Calculated properties

Calculations on HoAgHgZn in No. 216 with DFT (r2SCAN) (remark: 4f levels left out) yield a calculated band gap of 0.00 eV.